Computed values

| crystal | space group | case | theory | remark | substitution energy [eV] |
|---|---|---|---|---|---|
| Zr$_{5}$Te$_{4}$ | I4/m, No. 87 | point defect $\mathrm{Bi_{Zr}}$ (12-fold site), 1/15 substitution | DFT-PBEsol | - | 0.97 |
| Ba2MgAu3Ge4 | P-4m2 | Bi substituting for Ge (site 1 of 3), 1 in 16 | DFT-HSE06 | - | 0.14 |
| Zr$_{6}$NO | R32, No. 155 | point defect $\mathrm{S_{O}}$, 1/4 substitution | DFT-PBEsol | doubtful: a label or description may not fit the structure that was computed | 2.59 |
| MoN | Pm-3m | F substituting for N, 1 in 12 | rev-vdW-DF2 | - | -1.90 |